According to RPBE, the (10-1) surface of Nb2Se3 (P21/m) has a ΔE_CO* (RPBE) of -0.79 eV.

According to RPBE, the (001) surface of Ti2CsAs2O (I4/mcm) (slab: large) has a ΔE_CO* (RPBE) of -0.12 eV.

According to RPBE, the (100) surface of Zr3ON3 (I-43m) has a ΔE_CO* (RPBE) of -0.45 eV.